- silicon carbide [No. 186], 4H polytype, in tension along [10-10], other stresses relaxed: r²SCAN relative change in volume ΔV/V<sub>0</sub> under 15% tensile strain 12.3 %, relative change in volume ΔV/V<sub>0</sub> under 17.5% tensile strain 14.7 %, relative change in volume ΔV/V<sub>0</sub> under 18.8% tensile strain 16.0 %, relative change in volume ΔV/V<sub>0</sub> under 20% tensile strain 17.3 %
- gaseous FCO, name: fluoroformyl radical: binary-encounter-Bethe (BEB) theory on Hartree-Fock orbitals with an ωB97M-V threshold (remark: not checked against measurements) total electron ionization cross section at 12 eV 0.0228 Å², total electron ionization cross section at 15 eV 0.119 Å², total electron ionization cross section at 20 eV 0.475 Å², total electron ionization cross section at 30 eV 1.55 Å², total electron ionization cross section at 50 eV 2.82 Å², total electron ionization cross section at 70 eV 3.37 Å²
- diffusion of the Si self-interstitial along the (101) twin boundary in C54 TiSi2, with a the shortest axis and c the longest: RPBE (remark: not checked against measurements) segregation energy relative to the same defect in bulk TiSi<sub>2</sub> (negative = favourable) 0.28 eV
- Ir(C5H7O2)2 adsorbed on the (211) facet of Ir, acac: acetylacetonate: rev-vdW-DF2 shortest Ir(adsorbate)–Ir(surface) bond length 2.57 Å, nearest-neighbour C_ads–Ir_surf distance 2.15 Å, nearest-neighbour O_ads–Ir_surf distance 2.00 Å, longest carbon-carbon bond length in the adsorbate 1.51 Å, largest C-O bond length inside the adsorbate 1.39 Å, largest Ir-O bond length inside the adsorbate 2.23 Å
- gas-phase ion-pair dissociation e⁻ + TaHCl → TaH⁺ + Cl⁻ + e⁻: ωB97M-V//ωB97X-D3(BJ) (remark: not checked against measurements; a ground state's spin is unsure) thermochemical reaction threshold ΔE(0 K) 8.46 eV
- bare RuAl(110), O atom (in C6H15O3Si; bonded to C and Si) of reacted Si(OEt)4 (split into C6H15O3Si (on Al and Ru) and C2H5O (on Al and Ru)), coverage 1.00 per nm²: RPBE ΔSCF on r2SCAN+rVV10 geometries (remark: its lab check passed, but had no case like this; other products may be lower; the hole is probably overscreened in this small cell) O 1s binding energy (referenced to the Fermi level, calibrated to one measured line) 532.05 eV
- an extra Ru atom in amorphous La2O3, charge +3, Fermi level at mid-gap, mean over cells' lowest sites: HSE06 on r2SCAN geometries (remark: not checked against measurements; a learned potential made the glass; the glass settled further in some cells) formation energy with μ_Ru set to the energy of an isolated Ru atom -4.87 eV
- gas-phase dissociative electron attachment e⁻ + AcOtBu → (CH3)3COCO⁻ + CH3, parent molecule: tert-butyl acetate: PBE0-D3(BJ)//ωB97X-D3(BJ) (remark: not checked against measurements) thermochemical reaction threshold ΔE(0 K) 2.84 eV
- baddeleyite-type hafnium oxide, C substitutional on O (C<sub>O</sub>), charge -2, at a 4-fold site of O, C1 symmetry, local vibrational mode: the only one: HSE06 at r2SCAN's lattice (remark: its lab check passed, but had no case like this; may lie within the host's longitudinal optical band) harmonic frequency 863 cm^-1
- bare W(110), C atom (bonded to 2 H and 2 C; C-C 1.52 to 1.53 Å) of intact adsorbed HexSH, coverage 0.88 per nm²: r2SCAN on r2SCAN+rVV10 geometries (remark: at best metastable, as a reacted form is lower) C Bader charge (ground state) 0.04 e
- lanthanum-doped tetragonal Hf<sub>0.75</sub>Zr<sub>0.25</sub>O<sub>2</sub> (space group P42/nmc) with La on 6.25% of its cation sites and compensating vacancies on 1.56% of its O sites, stress-free, one quasi-random Hf23Zr7La2O63 cell: GGA-PBEsol (remark: not checked against measurements; the tetragonal cell is distorted, and is tetragonal only on average) min(a<sub>pc</sub>, b<sub>pc</sub>, c<sub>pc</sub>) 5.110 Å, length of the middle pseudocubic axis 5.117 Å, longest edge of the pseudocubic cell 5.151 Å
- low-density a-InGaZnO<sub>4</sub> model with ρ = 5.24 g·cm⁻³, Ga atom (bonded to 4 O; 3.75 Å from the defect) at an O vacancy holding two H (charge 0; as two H on metals; the missing O was bonded to 2 Ga and 1 Zn; nearest metals Ga at 1.9 Å, Zn at 2.1 Å, Ga at 2.2 Å, In at 3.4 Å and Ga at 3.7 Å): LAK on r2SCAN geometries (remark: such values missed their lab check; a learned potential made the glass) NQCC C_Q for Ga-71 -15.8 MHz
- Sb substituting for Si at the coincidence interface of tetragonal WSi<sub>2</sub>(110) with Ta-terminated WC-type TaN(0001), substituting for Si 1.0 Å from the interface plane, one solute atom per 0.71 nm², matched at 4:9 surface cells, rotated by 0.2°, TaN strained by 3.1% and 2.3%: r²SCAN (remark: not checked against measurements; an idealized interface, with no sites tried inside the TaN) energy change on moving the solute from a substitutional site in bulk WSi<sub>2</sub> to the segregation site -0.58 eV
- Σ97 (978)[11-2] symmetric tilt grain boundary in bcc Ta: RPBE (remark: the same calculation in r2SCAN missed its lab check; may depend on the cell's size) GB energy 1.340 J m⁻²
- initially bare wurtzite ZnO(10-10), after replacing 3.0 O per nm² by S, reaction O(surface) + H2S(g) → S(surface) + H2O(g), 1.34 nm² cell: rev-vdW-DF2//r2SCAN+rVV10 (remark: not checked against measurements) mean differential reaction energy over the range from zero to this coverage -1.14 eV, mean reaction energy between 1.5 nm⁻² and this coverage -1.13 eV
- WS<sub>2</sub>/MoS<sub>2</sub>/WS<sub>2</sub> trilayer with AbA BcB CaC stacking (bottom to top), sites lettered from the bottom, anions in capitals, strained to a common lattice: HSE06 on r2SCAN+rVV10 geometries (remark: not checked against measurements) VBM at Γ relative to the vacuum level above -5.767 eV, share of the VBM partial charge density in layer 1 from the bottom 18 %, share of the VBM partial charge density in layer 2 from the bottom 47 %, share of the VBM partial charge density in layer 3 from the bottom 35 %, E<sub>C</sub>(K) − E<sub>vac</sub>,top -4.262 eV, contribution of layer 1 from the bottom to the conduction band minimum 0.00 %